First-principles data

Within ωB97M-V/SMD//B3LYP-D4, the oxidation of the Si–Ge bond in the SiGe cluster model SiH2(GeH3)-GeH3 by HOCl in aqueous solution (3 extra explicit H2O, [etchant] = 1 M, multistep oxidation, not the lowest path found) (remark: this method missed its lab check; only the oxidant's O transfer was searched, and its Cl transfer may be much faster; ωB97M-V's barriers for Ge and SiGe are far above those from measured etch rates) is found to have a Gibbs energy barrier at 25 °C (largest rise from the reactants or any minimum reached first) of 114.4 kJ/mol.